BiCs4Cu2P (Amm2)
functional: MACE-MPA-0 (machine-learned potential)
remark: without LO-TO splitting
top zone-centre optical mode: 335 cm^-1

GeMn8 (I4/mmm)
functional: hybrid DFT (HSE06)
calculated band gap: 0.00 eV

Al2As3In2N (Amm2), strained +2.25% in shear between [100] and [001]
functional: hybrid DFT (HSE06)
calculated band gap: 0.00 eV

Zr4Pt7Ge6 (Im-3m), at 2.5 GPa
functional: DFT (r2SCAN)
a-axis length: 8.279 Å
crystal density: 12.68 g/cm3
average nearest-neighbor distance: 2.665 Å
distance from zirconium to the closest atom in its first coordination shell: 2.927 Å
largest Zr–ligand distance in the first coordination shell: 2.971 Å
volume change: -1.347 %

AsMgNi (F-43m)
functional: mBEEF
heat of formation: -0.48 eV per atom

CuSe6Y3 (P-1)
functional: DFT (r2SCAN)
DOS within ~0.2 eV of EF: 0.165 states/eV per atom

CdPb3Se4 (I4/mmm)
functional: HSE12s
optical absorption threshold at 10 per micron: 1.851 eV
reflectance R at λ = 589 nm: 50.36 %
refractive index n (λ = 589 nm): 5.604
refractive index n (λ = 193 nm): 1.058
extinction coefficient at 193 nm: 1.543

F6O2SiZn3 (P-3m1)
functional: HSE06+D3
calculated band gap: 5.28 eV

Na2Ba2UO2S4 (P-1), +1.5% biaxial strain in the (001) plane
functional: DD-r2SCANH
calculated min. direct gap: 3.227 eV

BrCu2Ga4IS6 (P1)
functional: DFT (r2SCAN)
V/N: 22.1 Å^3/atom

BeTe2Zn (P-4m2)
functional: DFT (PBEsol)
calculated band gap: 1.61 eV

Pb2ZnSe2Te (I-4m2)
functional: AM05
V/N: 34.6 Å^3/atom

Cu2In (I4/mmm)
functional: MACE-MPA-0 (machine-learned potential)
V/N: 15.3 Å^3/atom

GeH6Zn (R-3)
functional: SevenNet-l3i5 (machine-learned potential)
lowest Γ-point phonon frequency excluding acoustic modes (imaginary reported as negative): 106.8 cm^-1

KYbBr3 (Pm-3m)
functional: DFT (PBEsol)
electron effective mass m*: 0.36 mₑ

CsCl-type CoSi (Pm-3m)
functional: DFT (r2SCAN)
magnetic moment per atom: 0.46 μB/atom

CaCu2GeTe4 (I-4)
functional: hybrid DFT (HSE06)
remark: doubtful: it includes the strain energy of another functional's geometry
heat of formation: -0.47 eV per atom

CeFe2Zn3 (P6/mmm)
functional: DFT (PBEsol)
remark: doubtful
magnetic moment per atom: 0.00 μB/atom

Au5CdZn2 (I4/mmm)
functional: DFT (r2SCAN)
V/N: 17.1 Å^3/atom

ZrAl3-type InPd3 (I4/mmm), biaxially strained by +1% in the (001) plane
functional: DFT (r2SCAN)
remark: doubtful: the average over energy may be far from the value at the Fermi level itself, and can even change the other way
DOS within ~0.2 eV of EF: 0.336 states/eV per atom

Ni4Ti (R-3m)
functional: BEEF-vdW
DOS within ~0.2 eV of EF: 1.521 states/eV per atom
spin polarization near EF: -51.29 %
largest atomic spin magnetic moment: 0.617 Bohr magnetons

LiH3N3C3Se3Cl (R3m)
functional: DFT (PBEsol)
remark: doubtful
electron effective mass m*: 1.29 mₑ

AlInP2 (P3m1)
functional: SCAN
harmonic mean of the directional hole effective masses: 0.331 mₑ

Ag2CuPO4 (P1), -1.6% uniaxial strain along [001]
functional: SevenNet-l3i5 (machine-learned potential)
energy difference ΔE with respect to the unstrained lattice: 0.491 meV per atom
longitudinal stress in uniaxial tension (+) or compression (−): -0.751 GPa

STa4Te7 (Pm)
functional: rev-vdW-DF2
DOS within ~0.4 eV of EF: 0.558 states/eV per atom

C5H4N2O2 (P21/m)
functional: HSE06+D3
calculated band gap: 4.40 eV

WAu3 (Pmmn), +1.5% uniaxial strain along [010]
functional: HSE12
DOS within ~0.2 eV of EF: 0.689 states/eV per atom

C18H24N2O4 (P-1), under 2 GPa
functional: rVV10
remark: doubtful
harmonic mean of the directional hole effective masses: 1.402 mₑ

Ag2HgPd4Zn (P4/mmm)
functional: PET-MAD-S 1.6 (machine-learned potential)
polycrystalline shear modulus in the Voigt-Reuss-Hill approximation: 35.71 GPa
VRH-averaged elastic modulus E: 97.78 GPa
elastic stiffness constant C11: 162.9 GPa
elastic stiffness constant C12: 85.58 GPa
elastic stiffness constant C13: 119.8 GPa
elastic stiffness constant C33: 147.9 GPa

AgCuSnTe3 (P21/m)
functional: SevenNet-l3i5 (machine-learned potential)
lowest Γ-point phonon frequency excluding acoustic modes (imaginary reported as negative): 21.56 cm^-1

AlGa4InP6 (Pmm2), +1% [001] uniaxial strain
functional: DFT (PBEsol)
harmonic mean of the directional hole effective masses: 0.241 mₑ
energy difference ΔE with respect to the unstrained lattice: 0.538 meV per atom
longitudinal stress in uniaxial tension (+) or compression (−): 0.890 GPa

GaB2P2Sb (P3m1)
functional: WC
calculated band gap: 0.31 eV